Simulation summary

We ran HSE06 on Sn2ZrS4Te2 [P-3m1] and found that its DOS near E$_{F}$ (about ±0.2 eV) is 0.175 states/eV per atom.
We ran r²SCAN on monoclinic Hf1 Se4 W1 [P2/m, no. 10] (+2.25% (001) biaxial strain) and found that its DOS near E$_{F}$ (about ±0.2 eV) is 0.587 states/eV per atom.
We ran r²SCAN on rhombohedral Co3 In2 Ni3 [R3m, no. 160] and found that its DOS near E$_{F}$ (about ±0.2 eV) is 0.948 states/eV per atom, its spin polarization near the Fermi level is -58.61 % and its largest single-site spin moment (m$_{max}$) is 2.074 μB.
When Ti2Co2Al [Immm] is calculated with vdW-DF3-opt1, the DOS near E$_{F}$ (about ±0.2 eV) is 0.692 states/eV per atom.